First-principles data

1. PbUCl6 (P-31c): r2SCAN+U net magnetic moment μ 0.25 μB per atom
2. YBiTeO6 (P-31c): r2SCAN shifted to the HSE06 gap direct absorption edge (α = 1 μm⁻¹) 3.63 eV, theoretical onset–gap separation (E_onset − E_gap) 0.17 eV, direct absorption edge (α = 10 μm⁻¹) 4.15 eV, 589 nm absorption coefficient due to k-conserving transitions 0.00 per μm, ideal PCE at 0.5 μm absorber thickness (direct transitions only) 0.9 %
3. BaDy2NiO5 (Immm): r2SCAN+U energy offset ΔE to the next same-spin valence band 0.35 eV
4. GaAlGe (Pnma): r2SCAN cell volume per atom 19.9 A^3/atom
5. BaCd (Pm-3m): r2SCAN Ba 5d partial density of states at the Fermi level per eV per Ba atom 0.89, Cd 4d partial density of states at the Fermi level per eV per Cd atom 0.006
6. Ba2Pd2Cu (C2/c): r2SCAN σ_abs/V for a small spherical nanoparticle in water at λ = 400–700 nm 19 μm²/μm³, σ_abs/V for a small spherical nanoparticle in water at λ = 700–1350 nm 7.2 μm²/μm³
7. SrAuZn2Ge (I4mm): r2SCAN theoretical Eg^SOC 0.00 eV
8. Hf4SnGeN2 (P-6m2): r2SCAN hyperbolic window width 0.00 eV, average interband ε₂ between 800 and 2500 nm 33